Simulation summary

Compound & Symmetry & Theory & Volume-normalised absorption cross-section of a small spherical particle in water over 400–700 nm [μm²/μm³] & Volume-normalised absorption cross-section of a small spherical particle in water over 700–1350 nm [μm²/μm³] \\
\hline
Sc$_{2}$Pd$_{5}$Zn & Pbam & DFT-r2SCAN & 10 & 3.0 \\